formula & system & functional & remark & thermochemical threshold energy at 0 K [eV] \\
\hline
gas-phase H2O⁺ formation via e⁻ + InH3(OH2) → InH3 + H2O⁺ + 2e⁻ & - & ωB97M-V//ωB97X-D3(BJ) & not checked against measurements & 12.91 \\
the gas-phase dissociative ionization e⁻ + Ni(CO)3(CNMe) → Ni(CO)3⁺ + CNMe + 2 e⁻ & CNMe: methyl isocyanide & ωB97M-V//ωB97X-D3(BJ) & not checked against measurements; far from the other functionals; the double hybrid and the other functionals disagree & 8.67 \\
the gas-phase ion-pair formation e⁻ + IrCl2Br → IrCl2⁺ + Br⁻ + e⁻ & - & B2GP-PLYP-D3(BJ)//ωB97X-D3(BJ) & not checked against measurements & 8.76 \\
the gas-phase dissociative ionization e⁻ + AlH(OiPr) → Al(OiPr) + H⁺ + 2 e⁻ & - & ωB97M-V//ωB97X-D3(BJ) & not checked against measurements & 14.74 \\
gas-phase dissociative ionization e⁻ + W(vinyl)F5 → WF5⁺ + C2H3 + 2 e⁻ & - & B2GP-PLYP-D3(BJ)//ωB97X-D3(BJ) & not checked against measurements & 11.50 \\
the gas-phase dissociative electron attachment e⁻ + As(OEt) → As⁻ + OEt & - & r2SCAN-D4//ωB97X-D3(BJ) & not checked against measurements; a structure keeps a stray imaginary mode & 1.79 \\
the gas-phase ion-pair formation e⁻ + S(OH) → S⁺ + OH⁻ + e⁻ & - & CCSD(T)//ωB97X-D3(BJ) & not checked against measurements & 11.67 \\
gas-phase ion-pair formation e⁻ + MgMe2 → MgMe⁺ + CH3⁻ + e⁻ & - & ωB97M-V//ωB97X-D3(BJ) & not checked against measurements & 9.28 \\
gas-phase dissociative ionization e⁻ + WCp2H → WCpH⁺ + Cp + 2 e⁻ & - & PBE0-D3(BJ)//ωB97X-D3(BJ) & not checked against measurements & 11.62 \\
gas-phase dissociative electron attachment e⁻ + SiMe2(NHMe) → SiMe2 + NHMe⁻ & - & CCSD(T)//ωB97X-D3(BJ) & not checked against measurements & 2.71 \\
the gas-phase ion-pair formation e⁻ + Ta(NtBu)(NH2) → Ta(NH2)⁻ + NtBu⁺ (rearranged) + e⁻ & - & B2GP-PLYP-D3(BJ)//ωB97X-D3(BJ) & not checked against measurements; spin-contaminated & 12.03 \\
gas-phase dissociative electron attachment e⁻ + TaCl4(OPh) → TaCl3(OPh)⁻ + Cl & - & ωB97M-V//ωB97X-D3(BJ) & not checked against measurements; far from the other functionals; spin-contaminated & 1.94 \\
gas-phase ion-pair formation e⁻ + Sn(tBu)(NMe2)3 → Sn(tBu)(NMe2)2⁺ + NMe2⁻ + e⁻ & - & B2GP-PLYP-D3(BJ)//ωB97X-D3(BJ) & not checked against measurements & 7.88 \\
gas-phase CF3⁺ formation via e⁻ + Ga(CF3)2 → Ga(CF3) + CF3⁺ + 2e⁻ & - & PBE0-D3(BJ)//ωB97X-D3(BJ) & not checked against measurements & 10.20 \\
OH⁻ formation from WCl3(OH) by gas-phase DEA with loss of neutral WCl3 & - & B2GP-PLYP-D3(BJ)//ωB97X-D3(BJ) & not checked against measurements & 2.49 \\
neutral loss of CO on electron ionization of gaseous FeBr2(CO)2 (products: FeBr2(CO)⁺ + CO + 2 e⁻) & - & ωB97M-V//ωB97X-D3(BJ) & not checked against measurements & 9.94 \\
electron-induced loss of a singly charged chlorine cation from gas-phase ScCl3(C2H4) leaving neutral ScCl2(C2H4) and 2 free electrons & - & CCSD(T)//ωB97X-D3(BJ) & not checked against measurements & 17.59 \\
gas-phase OH⁺ formation via e⁻ + Lu(OH)3 → Lu(OH)2 + OH⁺ + 2e⁻ & - & r2SCAN-D4//ωB97X-D3(BJ) & not checked against measurements & 18.02 \\
H-loss channel forming WHCl4⁻ in DEA to gaseous WH2Cl4 & - & ωB97M-V//ωB97X-D3(BJ) & not checked against measurements & -1.36 \\
gas-phase dissociative ionization e⁻ + HfCpF2 → HfCpF⁺ + F + 2 e⁻ & - & PBE0-D3(BJ)//ωB97X-D3(BJ) & not checked against measurements & 13.08 \\
polar dissociation of an isolated ReOF3 molecule to ReOF2⁺ and F⁻ by electron impact & - & CCSD(T)//ωB97X-D3(BJ) & not checked against measurements; a ground state's spin is unsure & 10.28 \\
the gas-phase dissociative ionization e⁻ + MgH(OH) → Mg(OH)⁺ + H + 2 e⁻ & - & r2SCAN-D4//ωB97X-D3(BJ) & not checked against measurements & 10.31 \\
the gas-phase dissociative ionization e⁻ + CF3OCH3 → CH3OCF2⁺ + F + 2 e⁻ & parent molecule: methyl trifluoromethyl ether & r2SCAN-D4//ωB97X-D3(BJ) & - & 12.60 \\
electron-induced loss of a singly charged bromine cation from gas-phase MoBr2 leaving neutral MoBr and 2 free electrons & - & PBE0-D3(BJ)//ωB97X-D3(BJ) & not checked against measurements & 15.03 \\